Relaxed structures from a DFT study of HI adsorbed on Ir(111) precovered with 3.1 acac per nm²

They can include metastable forms and reference structures, such as a clean host or a free molecule. Learned potentials proposed many of the starting structures, and made any amorphous part.

A slab (C25H35Ir150O10), relaxed in rev-vdW-DF2 with the first 100 atoms held:
220
Lattice="13.643 0 0 -6.8215 11.8152 0 0 0 32.5" pbc="T T F"
Ir 1.364 0.788 6
Ir 4.093 0.788 6
Ir 6.821 0.788 6
Ir 9.55 0.788 6
Ir 12.279 0.788 6
Ir 0 3.151 6
Ir 2.729 3.151 6
Ir 5.457 3.151 6
Ir 8.186 3.151 6
Ir 10.914 3.151 6
Ir -1.364 5.514 6
Ir 1.364 5.514 6
Ir 4.093 5.514 6
Ir 6.822 5.514 6
Ir 9.55 5.514 6
Ir -2.729 7.877 6
Ir 0 7.877 6
Ir 2.729 7.877 6
Ir 5.457 7.877 6
Ir 8.186 7.877 6
Ir -4.093 10.24 6
Ir -1.364 10.24 6
Ir 1.364 10.24 6
Ir 4.093 10.24 6
Ir 6.822 10.24 6
Ir 0 0 8.228
Ir 2.729 0 8.228
Ir 5.457 0 8.228
Ir 8.186 0 8.228
Ir 10.914 0 8.228
Ir -1.364 2.363 8.228
Ir 1.364 2.363 8.228
Ir 4.093 2.363 8.228
Ir 6.822 2.363 8.228
Ir 9.55 2.363 8.228
Ir -2.729 4.726 8.228
Ir 0 4.726 8.228
Ir 2.729 4.726 8.228
Ir 5.457 4.726 8.228
Ir 8.186 4.726 8.228
Ir -4.093 7.089 8.228
Ir -1.364 7.089 8.228
Ir 1.364 7.089 8.228
Ir 4.093 7.089 8.228
Ir 6.821 7.089 8.228
Ir -5.457 9.452 8.228
Ir -2.729 9.452 8.228
Ir 0 9.452 8.228
Ir 2.729 9.452 8.228
Ir 5.457 9.452 8.228
Ir 0 1.575 10.456
Ir 2.729 1.575 10.456
Ir 5.457 1.575 10.456
Ir 8.186 1.575 10.456
Ir 10.914 1.575 10.456
Ir -1.364 3.938 10.456
Ir 1.364 3.938 10.456
Ir 4.093 3.938 10.456
Ir 6.822 3.938 10.456
Ir 9.55 3.938 10.456
Ir -2.729 6.301 10.456
Ir 0 6.301 10.456
Ir 2.729 6.301 10.456
Ir 5.457 6.301 10.456
Ir 8.186 6.301 10.456
Ir -4.093 8.665 10.456
Ir -1.364 8.665 10.456
Ir 1.364 8.665 10.456
Ir 4.093 8.665 10.456
Ir 6.821 8.665 10.456
Ir -5.457 11.027 10.456
Ir -2.729 11.027 10.456
Ir 0 11.027 10.456
Ir 2.729 11.027 10.456
Ir 5.457 11.027 10.456
Ir 1.364 0.788 12.684
Ir 4.093 0.788 12.684
Ir 6.821 0.788 12.684
Ir 9.55 0.788 12.684
Ir 12.279 0.788 12.684
Ir 0 3.151 12.684
Ir 2.729 3.151 12.684
Ir 5.457 3.151 12.684
Ir 8.186 3.151 12.684
Ir 10.914 3.151 12.684
Ir -1.364 5.514 12.684
Ir 1.364 5.514 12.684
Ir 4.093 5.514 12.684
Ir 6.822 5.514 12.684
Ir 9.55 5.514 12.684
Ir -2.729 7.877 12.684
Ir 0 7.877 12.684
Ir 2.729 7.877 12.684
Ir 5.457 7.877 12.684
Ir 8.186 7.877 12.684
Ir -4.093 10.24 12.684
Ir -1.364 10.24 12.684
Ir 1.364 10.24 12.684
Ir 4.093 10.24 12.684
Ir 6.822 10.24 12.684
Ir 5.461 0.019 14.896
Ir 8.195 0.01 14.903
Ir 10.903 0.007 14.924
Ir 1.344 2.354 14.882
Ir 4.096 2.372 14.906
Ir 6.817 2.374 14.929
Ir 9.551 2.357 14.907
Ir 12.273 2.354 14.905
Ir -2.72 4.743 14.913
Ir 0.008 4.738 14.893
Ir 2.729 4.726 14.909
Ir 5.454 4.723 14.906
Ir 8.178 4.726 14.893
Ir -4.083 7.103 14.91
Ir -1.361 7.088 14.929
Ir 1.36 7.088 14.896
Ir 4.068 7.088 14.927
Ir 6.818 7.125 14.914
Ir -2.732 9.442 14.906
Ir -0.015 9.444 14.9
Ir 5.43 9.441 14.94
Ir 2.721 9.466 14.922
Ir 8.174 9.464 14.947
Ir -4.113 11.807 14.886
Ir 6.809 11.81 14.899
Ir 2.726 1.574 17.033
Ir 8.175 6.283 17.049
Ir -0.02 11.015 17.041
Ir -2.708 11.056 17.04
Ir 5.462 1.545 17.13
Ir 8.193 1.58 17.138
Ir 10.939 1.605 17.098
Ir -1.328 3.927 17.072
Ir 1.346 3.883 17.054
Ir 6.859 3.955 17.116
Ir 9.559 3.974 17.054
Ir 2.746 6.216 17.09
Ir -2.692 6.264 17.138
Ir 5.48 6.319 17.052
Ir 4.053 8.63 17.135
Ir -4.088 8.65 17.14
Ir -1.353 8.662 17.103
Ir 1.344 8.679 17.098
Ir 6.809 8.659 17.149
Ir 2.726 11.038 17.113
Ir 5.45 11.025 17.089
Ir -5.388 11.054 17.101
Ir 0.011 1.533 17.233
Ir 4.103 3.913 17.152
Ir 0.053 6.295 17.206
C 0.131 0.468 19.15
O 2.245 6.018 19.06
C 1.027 6.68 19.136
C 1.329 8.208 19.131
C 5.781 11.252 19.135
O -5.502 11.566 19.09
O 10.778 1.818 19.231
O 5.223 1.585 19.29
C 8.384 1.553 19.296
C 4.235 3.777 19.302
O 6.618 4.199 19.297
O -3.018 6.311 19.291
C -3.944 8.537 19.305
O 3.733 8.598 19.255
O -1.556 8.873 19.262
O 6.645 8.976 19.266
O 2.442 11.12 19.281
C 5.434 4.617 19.536
C 9.649 2.234 19.632
H 0.515 8.733 19.647
C -2.715 9.295 19.576
H 4.896 11.675 19.633
C 8.409 0.14 19.703
H 7.531 2.08 19.733
H 3.345 4.251 19.734
C -3.878 7.13 19.72
H -4.811 9.044 19.736
C 4.449 2.423 19.822
C 2.62 8.478 19.819
C 6.19 10.003 19.826
H 5.988 6.648 20.031
H 0.925 2.222 20.125
H 0.002 5.071 20.135
H 4.237 6.268 20.206
H -2.041 11.238 20.17
C 0.13 1.481 20.284
H -0.833 2.005 20.329
C 5.256 5.884 20.326
C 0.178 6.148 20.276
H -0.791 6.663 20.315
H -3.812 10.976 20.342
H 10.378 4.094 20.403
H 8.172 5.872 20.358
C -2.82 10.515 20.439
H 0.243 10.529 20.596
C 9.647 3.317 20.668
H 8.648 3.751 20.784
C 8.825 6.648 20.789
C 0.675 11.515 20.815
H 2.871 1.466 20.865
H 6.694 0.427 20.979
C 3.783 2.035 21.112
H 0.704 6.292 21.241
H 8.207 7.46 21.191
H 0.309 0.97 21.253
C 2.633 8.5 21.324
C 6.153 9.971 21.329
H 5.419 5.634 21.395
H -2.67 10.202 21.491
H 9.954 2.868 21.633
H 9.407 6.179 21.598
H 4.435 1.376 21.701
H 3.49 2.914 21.7
H 2.785 7.464 21.673
H 1.675 8.849 21.73
H 6.084 8.939 21.699
H 3.459 9.115 21.7
H 7.096 10.415 21.697
H 5.329 10.582 21.721
H 1.274 11.431 21.741
